r2SCAN+rVV10 predicts that amorphous Sb17Sn5Se78 (remark: a learned potential made the glass) has a specific heat capacity in the harmonic approximation at 500 K of 0.279 J/(g K) and a specific heat capacity in the harmonic approximation at 600 K of 0.280 J/(g K).